With HSE06 (partly with r2SCAN force constants) + T-matrix and Boltzmann transport, we obtain for a W interstitial defect (W$_{\mathrm{i}}$) in diamond cubic Si (Fd$\bar{3}$m, No. 227) (neutral charge state) (remark: the same calculation in r2SCAN missed its lab check; rough, as it's largely extrapolated to long waves; from a small supercell, whose images affect the defect strongly) a lattice thermal conductivity at 300 K (1e21 defects/cm³) of 14.5 W/(m K).

Calculations on a Ba-for-Ga substitution (BaGa) in CuAu-I Ga$_{0.5}$Al$_{0.5}$As (alloy with ordered site occupancies) with HSE (remark: this charge state isn't settled) yield a distance from the Ba atom to its nearest neighbour, As (charge +1) of 2.90 Å and a displacement of the Ba atom from the lattice site (charge +1) of 1.04 Å.

Calculations on near-interface O vacancy in Si$_4$O$_5$N$_2$/Si(001) (0.3 Å into the amorphous Si4O5N2 from interface 1, total charge 0, reaction: Si-Si + HCl → Si-Cl + H-Si) with r²SCAN (remark: one path at one site in one model; not checked against measurements) yield a forward barrier of 1.62 eV, a reverse barrier of 1.56 eV and a reaction energy (final less initial state) of 0.06 eV.

Calculations on the elementary step CH$_3$C(CH)CH$_2$* + * → CH$_3$C(CH)CH* + H* on Mo(321) with r2SCAN+rVV10//rev-vdW-DF2 (remark: not checked against measurements) yield a reaction energy (each species adsorbed separately) of -0.79 eV.

Calculations on an As-for-Si substitution (AsSi) in zircon (ZrSiO$_4$) with r²SCAN yield a distance from the As atom to its nearest neighbour, O (charge -1) of 1.83 Å and a displacement of the As atom from the lattice site (charge -1) of 0.42 Å.

Calculations on the elementary step CCHCHCCCHO* + * → CCHCHCCCO* + H* on Rh(211) with rev-vdW-DF2 (remark: this method missed its lab check) yield an activation barrier from the adsorbed reactant of 0.64 eV.

Calculations on splitting of SiClCH3* into co-products CH3* and SiCl* on the (0001) face of cobalt with harmonic transition-state theory on RPBE//rev-vdW-DF2 yield a log10 of the forward rate constant in s⁻¹ (200 °C) of 2.7, a log10 of the forward rate constant in s⁻¹ (300 °C) of 4.3, a log10 of the forward rate constant in s⁻¹ (400 °C) of 5.5 and a log10 of the backward rate constant in s⁻¹ (300 °C, per site at unit coverages) of 6.8.

Calculations on polar orthorhombic (Pca21) Hf$_{0.5}$Zr$_{0.5}$O$_2$ with Al on 6.25% of the cation sites and compensating vacancies on 1.56% of the O sites ((111)-oriented film at -1% biaxial strain, single Hf$_{15}$Zr$_{15}$Al$_2$O$_{63}$ special quasirandom structure) with r²SCAN (remark: not checked against measurements) yield a mean static permittivity (at fixed strain) of 26.5, a static permittivity normal to the film (at fixed strain) of 27.3, a mean optical permittivity of 4.76, a static permittivity along the long axis a (at fixed strain) of 19.9, a static permittivity along b (at fixed strain) of 26.1 and a static permittivity along the polar axis c (at fixed strain) of 33.5.

Calculations on the Ta self-interstitial (Ta$_{\mathrm{i}}$) in Si2 Ta1 (P6$_2$22, No. 180) with GGA-PBEsol (remark: the same calculation in r2SCAN missed its lab check on diffusion in compounds; a lower path may exist) yield a migration barrier (in the basal plane) of 0.85 eV, an activation energy of diffusion, formation plus migration (in the basal plane, stoichiometric crystal at 300 °C) of 7.69 eV, a migration barrier (along c) of 0.79 eV and an activation energy of diffusion, formation plus migration (along c, stoichiometric crystal at 300 °C) of 7.63 eV.

Calculations on MoOCl4 adsorbed on non-crystalline Al$_2$O$_3$ with an areal fluorine density of 7.2 atoms nm⁻² (1.11 nm² slab cell, gas phase at 10 Pa) with transition-state theory on r2SCAN+rVV10 (remark: not checked against measurements; includes a rearrangement of the surface; one patch of a glass that a learned potential made; the slab has a lower form) yield a log10 of the equilibrium fractional coverage by the intact molecule, ignoring reactions (250 °C) of -2.0.

Calculations on the reaction of adsorbed WF with adsorbed H to give adsorbed W and adsorbed HF on the Si-terminated (112) surface of tetragonal WSi$_2$ with RPBE//rev-vdW-DF2 (remark: a much lower path may exist) yield an activation barrier from the separately adsorbed reactants of 3.35 eV.

Calculations on the intralayer S interstitial in freestanding monolayer 2H-MoS$_2$ under 2% biaxial tensile strain with r2SCAN+rVV10 (remark: the same atoms are lower as another defect; not checked against measurements) yield a formation energy when neutral (from α-S) of 5.32 eV, a formation energy when neutral (Mo-rich) of 6.69 eV and a formation energy when neutral (S-rich) of 5.32 eV.

Calculations on the elementary step BH$_3$* + * → BH$_2$* + H* on Ru(0001) with harmonic transition-state theory on optB88-vdW//rev-vdW-DF2 (remark: the same calculation in rev-vdW-DF2 missed its lab check on barriers) yield a log10 of the forward rate constant in s⁻¹ (200 °C) of 10.8, a log10 of the forward rate constant in s⁻¹ (300 °C) of 11.3, a log10 of the forward rate constant in s⁻¹ (400 °C) of 11.7, a log10 of the backward rate constant in s⁻¹ (300 °C, per site at unit coverages) of 11.6 and a log10 of the reaction probability per collision from the gas (300 °C) of 0.0.

With r2SCAN-D4//ωB97X-D3(BJ), we obtain for the gas-phase EI fragmentation pathway (COF)$_2$ + e⁻ → CFCFO + O⁺ + 2e⁻ (parent molecule: oxalyl fluoride) (remark: a ground state's spin is unsure) a thermochemical threshold energy at 0 K of 21.55 eV.

Calculations on the gas-phase reaction InH2(tBu) → InH + isobutane with PBE0-D3(BJ)//ωB97M-V (remark: not checked against measurements) yield an activation enthalpy at 298 K (one step) of 179.0 kJ/mol.

Calculations on the reaction Si-Si + H2O → Si-OH + H-Si of one molecule with one Si-Si bond in a-SiC:H with 42 at.% H (modeled as Si$_{40}$C$_{44}$H$_{60}$) (at one 2.39 Å bond picked for a low transition state, with the attacked Si bonded to 2 C and 2 Si, and the leaving Si to 1 H, 2 C and 1 Si at angles of 98°, 116° and 116° to the bond) with rev-vdW-DF2 on r2SCAN+rVV10 geometries (remark: not checked against measurements; the glass is a bond-switching model) yield an energy of the molecule beside the bond before it reacts (relative to the free gas and the empty glass) of -0.05 eV.

With PBEsol on r2SCAN+rVV10 geometries, we obtain for F in place of O at the 180° domain wall on (010) in polar orthorhombic (Pca21) HfO2 (with the tetragonal pattern kept and the polar layers in register, charge +1, defect at (0.25, 0.75, 0.25) of the non-polar parent's cell, 3-fold O site, one defect per 53 Å² of wall, wall moving with oxygen staying in its cation tetrahedron) (remark: not checked against measurements; uncorrected for its images' field, which can attract the wall) a barrier for the wall to step through the defect (easier direction) of 0.277 eV, a barrier for the wall to step through the defect (harder direction) of 0.277 eV, a highest overall climb for the wall to pass the defect (easier direction) of 0.285 eV and a highest overall climb for the wall to pass the defect (harder direction) of 0.289 eV.

Calculations on one chlorine atom incorporated on the iridium sublattice of IrAl at 4.4 Å below the Al/Ir-terminated (110) face with BEEF-vdW on rescaled rev-vdW-DF2 geometries (remark: the same calculation in rev-vdW-DF2 missed its lab check on pure metals) yield a substitution energy (Cl taken from gaseous HCl minus ½ H2, Ir returned to solid Ir) of 5.51 eV.

Calculations on the gas-phase reaction [La(SH)3]2 → 2 La(SH)3 with CCSD(T)//PBE0-D3(BJ) (remark: not checked against measurements) yield a dissociation enthalpy at 298 K of 280.3 kJ/mol.

With r²SCAN, we obtain for an O atom (bonded to 1 In, 1 Ga and 2 Zn at 1.87 to 2.31 Å) in non-crystalline In–Ga–Zn oxide with [In]:[Ga]:[Zn] = 3:1:1 (melt-quench model no. 3, without defects) (remark: such values missed their lab check; a learned potential made the glass) a quadrupole coupling C_Q of ¹⁷O of 3.56 MHz and a field-gradient asymmetry η of 0.33.

With r2SCAN + transition-state theory, we obtain for interstitial H in amorphous Ga-Zn oxide (Ga:Zn = 1:5) (150-atom sample no. 5) (remark: a learned potential made the glass; the activation energy is too high, to judge by measurements) a log10 of the defect's diffusivity in cm²/s (charge +1, at 100 °C) of -17.0, a log10 of the defect's diffusivity in cm²/s (charge +1, at 200 °C) of -13.5, a log10 of the defect's diffusivity in cm²/s (charge +1, at 300 °C) of -11.2 and a log10 of the defect's diffusivity in cm²/s (charge +1, at 400 °C) of -9.6.

With ωB97M-V//r2SCAN+rVV10, we obtain for GaEt3 adsorbed on hydroxylated wurtzite ZnO(0001), with 5.6 bridging OH per nm² (coverage 0.92 per nm², reacted: split into GaC4H10 (on O) and C2H5 (on Zn), 1 Ga-C bond opened) (remark: not checked against measurements; the slab has an unscreened polarization field; other products may be lower) a reactive adsorption energy from the gas (negative if exothermic) of -2.26 eV.

Calculations on Al substituting for Ru at the coincidence interface of RuAl(110) with Ta-terminated WC-type TaN(0001) (one antisite atom per 1.51 nm², matched at 6:10 surface cells, rotated by 24.7°, TaN strained by 1.6% and -0.5%) with RPBE (remark: the same calculation in r2SCAN missed its lab check; an idealized interface, with no sites tried inside the TaN; the conductor would break within itself first) yield a Rice-Wang change in the work of separation per antisite atom (negative if embrittling) (antisite atom on the RuAl fracture surface) of -1.15 eV.

With a collision-limit estimate on ωB97M-V//PBE0-D3(BJ), we obtain for the gas-phase reaction InMe2(dmp) → InMe(dmp) + Me (dmp: 3-dimethylaminopropyl) (remark: not checked against measurements) a log10 of an upper bound on the high-pressure rate constant in s⁻¹ (200 °C) of -12.7, a log10 of an upper bound on the high-pressure rate constant in s⁻¹ (300 °C) of -7.3 and a log10 of an upper bound on the high-pressure rate constant in s⁻¹ (400 °C) of -3.5.